Simulation summary

r²SCAN+rVV10 gives ZrCp(NMe2)3 adsorbed on bare monoclinic HfO2(-111) (undissociated, 0.76 molecules/nm²) an E_def(surface) of 1.48 eV, an adsorbate strain energy (distortion/interaction analysis) of 2.84 eV, an interaction energy between the distorted adsorbate and distorted surface of -7.47 eV and a ΔE_c,nl on adsorption (nonlocal dispersion term) of -1.24 eV. r²SCAN+rVV10 predicts that atomic O adsorbed on fluorinated wurtzite ZnO(10-10), with 11.9 F per nm² (surface concentration 0.75E14 cm-2) (remark: the surface is metastable, as it has a lower form; a bond of the surface opens) has an E_def(surface) of 1.71 eV, an interaction energy between the distorted adsorbate and distorted surface of -3.81 eV, a ΔE_c,nl on adsorption (nonlocal dispersion term) of -0.11 eV, an adsorption-induced change in zero-point energy of 0.08 eV and a highest adsorbate harmonic frequency of 852 cm-1. r²SCAN+rVV10 predicts that N2H4 adsorbed at the bare (100) facet of TiN (undissociated, 0.86 molecules/nm²) (remark: the program warned about an electronic state) has an E_def(surface) of 0.13 eV, an adsorbate strain energy (distortion/interaction analysis) of 0.07 eV, an interaction energy between the distorted adsorbate and distorted surface of -1.41 eV, a ΔE_c,nl on adsorption (nonlocal dispersion term) of -0.27 eV, an adsorption-induced change in zero-point energy of 0.09 eV and a highest adsorbate harmonic frequency of 3502 cm-1. r²SCAN+rVV10 predicts that HCl adsorbed on Ge(100)-(2×1) with one OH and one H per dimer, all OH on the same side of the row (undissociated, 0.78 molecules/nm²) (remark: at best metastable, as a reacted form is lower in r2SCAN+rVV10) has an E_def(surface) of 0.17 eV, an adsorbate strain energy (distortion/interaction analysis) of 0.11 eV, an interaction energy between the distorted adsorbate and distorted surface of -0.69 eV, a ΔE_c,nl on adsorption (nonlocal dispersion term) of -0.16 eV, an adsorption-induced change in zero-point energy of 0.04 eV and a highest adsorbate harmonic frequency of 1794 cm-1. r²SCAN+rVV10 gives SiCl4 adsorbed at the bare (110) facet of InAs (undissociated, 0.64 molecules/nm²) (remark: at best metastable, as a reacted form is lower in r2SCAN+rVV10) an E_def(surface) of 0.01 eV, an adsorbate strain energy (distortion/interaction analysis) of 0.01 eV, an interaction energy between the distorted adsorbate and distorted surface of -0.51 eV, a ΔE_c,nl on adsorption (nonlocal dispersion term) of -0.32 eV, an adsorption-induced change in zero-point energy of 0.01 eV and a highest adsorbate harmonic frequency of 621 cm-1. r²SCAN+rVV10 predicts that ZrCl4 on 1 ML fcc-site H preadsorbed on Ru(0001) (undissociated, 0.99 molecules/nm²) has an E_def(surface) of 0.00 eV, an adsorbate strain energy (distortion/interaction analysis) of 0.00 eV, an interaction energy between the distorted adsorbate and distorted surface of -0.51 eV, a ΔE_c,nl on adsorption (nonlocal dispersion term) of -0.41 eV, an adsorption-induced change in zero-point energy of 0.01 eV and a highest adsorbate harmonic frequency of 424 cm-1. r²SCAN+rVV10 predicts that AlMe2Cl adsorbed on AlN(10-10), with one F on each top Al and one H on each top N (undissociated, 1.08 molecules/nm²) has an E_def(surface) of 0.15 eV, an adsorbate strain energy (distortion/interaction analysis) of 0.26 eV, an interaction energy between the distorted adsorbate and distorted surface of -1.58 eV and a ΔE_c,nl on adsorption (nonlocal dispersion term) of -0.35 eV. r²SCAN+rVV10 gives HNMe2 adsorbed on Si(111), with one Cl on each top Si atom (undissociated, 0.87 molecules/nm²) an E_def(surface) of 0.00 eV, an adsorbate strain energy (distortion/interaction analysis) of 0.00 eV, an interaction energy between the distorted adsorbate and distorted surface of -0.26 eV and a ΔE_c,nl on adsorption (nonlocal dispersion term) of -0.16 eV. r²SCAN+rVV10 predicts that ClF3 on hydroxylated rutile SnO2(110) (4.7 terminal OH, 4.7 bridging OH per nm²) (undissociated, 0.78 molecules/nm²) (remark: a bond of the surface opens) has an E_def(surface) of 0.87 eV, an adsorbate strain energy (distortion/interaction analysis) of 0.52 eV, an interaction energy between the distorted adsorbate and distorted surface of -2.35 eV, a ΔE_c,nl on adsorption (nonlocal dispersion term) of -0.24 eV, an adsorption-induced change in zero-point energy of 0.02 eV and a highest adsorbate harmonic frequency of 620 cm-1. r²SCAN+rVV10 predicts that GaMe3 adsorbed on a free monolayer of WSe2 (undissociated, 0.66 molecules/nm²) has an E_def(surface) of 0.00 eV, an adsorbate strain energy (distortion/interaction analysis) of 0.04 eV, an interaction energy between the distorted adsorbate and distorted surface of -0.54 eV and a ΔE_c,nl on adsorption (nonlocal dispersion term) of -0.34 eV. r²SCAN+rVV10 gives acetylacetone (enol) adsorbed on bare hexagonal La2O3(0001) (undissociated, 0.83 molecules/nm²) (remark: at best metastable, as a reacted form is lower in r2SCAN+rVV10) an E_def(surface) of 1.18 eV, an adsorbate strain energy (distortion/interaction analysis) of 2.14 eV, an interaction energy between the distorted adsorbate and distorted surface of -4.78 eV and a ΔE_c,nl on adsorption (nonlocal dispersion term) of -0.52 eV. r²SCAN+rVV10 gives N2O adsorbed on OH-terminated amorphous InGaZnO4 (6.9 OH nm⁻²) (undissociated, 0.86 molecules/nm²) (remark: one small patch, and a learned potential made the glass; the surface is metastable, as it has a lower form) an E_def(surface) of 0.03 eV, an adsorbate strain energy (distortion/interaction analysis) of 0.00 eV, an interaction energy between the distorted adsorbate and distorted surface of -0.46 eV, a ΔE_c,nl on adsorption (nonlocal dispersion term) of -0.17 eV, an adsorption-induced change in zero-point energy of 0.03 eV and a highest adsorbate harmonic frequency of 2359 cm-1. r²SCAN+rVV10 predicts that RuCp2 adsorbed on bare α-Al2O3(0001) (undissociated, 0.73 molecules/nm²) has an E_def(surface) of 0.69 eV, an adsorbate strain energy (distortion/interaction analysis) of 0.28 eV, an interaction energy between the distorted adsorbate and distorted surface of -2.33 eV and a ΔE_c,nl on adsorption (nonlocal dispersion term) of -0.56 eV. r²SCAN+rVV10 gives hexafluoroacetylacetone (enol) adsorbed on α-cristobalite SiO2(101) with 4.9 single silanols per nm² (undissociated, 0.61 molecules/nm²) an E_def(surface) of 0.14 eV, an adsorbate strain energy (distortion/interaction analysis) of 0.02 eV, an interaction energy between the distorted adsorbate and distorted surface of -0.90 eV and a ΔE_c,nl on adsorption (nonlocal dispersion term) of -0.36 eV. r²SCAN+rVV10 predicts that PH3 on bare C54-phase TiSi2(001) (undissociated, 0.64 molecules/nm²) (remark: the thin slab distorts; the surface is metastable, as it has a lower form; at best metastable, as a reacted form is lower in r2SCAN+rVV10) has an E_def(surface) of 0.01 eV, an adsorbate strain energy (distortion/interaction analysis) of 0.03 eV, an interaction energy between the distorted adsorbate and distorted surface of -1.17 eV, a ΔE_c,nl on adsorption (nonlocal dispersion term) of -0.18 eV, an adsorption-induced change in zero-point energy of 0.07 eV and a highest adsorbate harmonic frequency of 2417 cm-1. r²SCAN+rVV10 gives TiBr4 on unpassivated, bare Co(0001) (undissociated, 1.19 molecules/nm²) an E_def(surface) of 0.27 eV, an adsorbate strain energy (distortion/interaction analysis) of 3.35 eV, an interaction energy between the distorted adsorbate and distorted surface of -6.95 eV, a ΔE_c,nl on adsorption (nonlocal dispersion term) of -0.91 eV, an adsorption-induced change in zero-point energy of -0.01 eV and a highest adsorbate harmonic frequency of 312 cm-1. r²SCAN+rVV10 predicts that SiCl4 on the bare (010) surface of orthorhombic NiSi (Pnma, b the shortest lattice parameter) (undissociated, 0.89 molecules/nm²) (remark: the thin slab distorts; the surface is metastable, as it has a lower form; at best metastable, as a reacted form is lower in r2SCAN+rVV10) has an E_def(surface) of 0.29 eV, an adsorbate strain energy (distortion/interaction analysis) of 4.27 eV, an interaction energy between the distorted adsorbate and distorted surface of -5.96 eV, a ΔE_c,nl on adsorption (nonlocal dispersion term) of -0.57 eV, an adsorption-induced change in zero-point energy of -0.01 eV and a highest adsorbate harmonic frequency of 572 cm-1. r²SCAN+rVV10 gives SiMe2(NMe2)2 adsorbed on bare Mo(110) (undissociated, 0.89 molecules/nm²) (remark: at best metastable, as a reacted form is lower in r2SCAN+rVV10) an E_def(surface) of 0.20 eV, an adsorbate strain energy (distortion/interaction analysis) of 0.78 eV, an interaction energy between the distorted adsorbate and distorted surface of -2.78 eV and a ΔE_c,nl on adsorption (nonlocal dispersion term) of -0.94 eV. r²SCAN+rVV10 predicts that SiH3(NiPr2) adsorbed on bare Si0.5Ge0.5(100), with buckled dimers (p(2×2)) (coverage 0.82 per nm², intact) (remark: one random arrangement of the alloy) has an E_def(surface) of 0.11 eV, an adsorbate strain energy (distortion/interaction analysis) of 0.25 eV, an interaction energy between the distorted adsorbate and distorted surface of -1.48 eV and a ΔE_c,nl on adsorption (nonlocal dispersion term) of -0.44 eV. r²SCAN+rVV10 gives ZrCl4 on unpassivated, bare W(110) (undissociated, 0.88 molecules/nm²) (remark: partly dissociated, with a bond stretched by over 18%) an E_def(surface) of 0.33 eV, an adsorbate strain energy (distortion/interaction analysis) of 3.84 eV, an interaction energy between the distorted adsorbate and distorted surface of -7.61 eV, a ΔE_c,nl on adsorption (nonlocal dispersion term) of -0.86 eV, an adsorption-induced change in zero-point energy of 0.02 eV and a highest adsorbate harmonic frequency of 299 cm-1. r²SCAN+rVV10 predicts that NMe3 adsorbed on bare Cu2O(111) (undissociated, 0.81 molecules/nm²) has an E_def(surface) of 0.56 eV, an adsorbate strain energy (distortion/interaction analysis) of 0.07 eV, an interaction energy between the distorted adsorbate and distorted surface of -2.49 eV and a ΔE_c,nl on adsorption (nonlocal dispersion term) of -0.38 eV. r²SCAN+rVV10 gives SiH2Cl2 adsorbed on fluorinated anatase TiO2(101), with 5.2 terminal F and 5.2 bridging F per nm² (coverage 0.86 per nm², intact) an E_def(surface) of 0.01 eV, an adsorbate strain energy (distortion/interaction analysis) of 0.00 eV, an interaction energy between the distorted adsorbate and distorted surface of -0.36 eV, a ΔE_c,nl on adsorption (nonlocal dispersion term) of -0.25 eV, an adsorption-induced change in zero-point energy of 0.02 eV and a highest adsorbate harmonic frequency of 2293 cm-1. r²SCAN+rVV10 predicts that oxygen adatom on a clean copper (111) surface (surface concentration 1.14E14 cm-2) has an E_def(surface) of 0.14 eV, an interaction energy between the distorted adsorbate and distorted surface of -4.87 eV, a ΔE_c,nl on adsorption (nonlocal dispersion term) of -0.10 eV, an adsorption-induced change in zero-point energy of 0.08 eV and a highest adsorbate harmonic frequency of 518 cm-1. r²SCAN+rVV10 predicts that AlMe3 adsorbed on amorphous Si3N4 with 4.3 NH2 and 4.3 NH per nm² (coverage 0.86 per nm², intact) (remark: one small patch, and a learned potential made the glass; the surface is metastable, as it has a lower form) has an E_def(surface) of 0.27 eV, an adsorbate strain energy (distortion/interaction analysis) of 0.48 eV, an interaction energy between the distorted adsorbate and distorted surface of -2.40 eV and a ΔE_c,nl on adsorption (nonlocal dispersion term) of -0.39 eV.